First-principles data

At the HSE06 level, CuZnBr3 (C2/m) shows a calculated bandgap energy of 2.94 eV.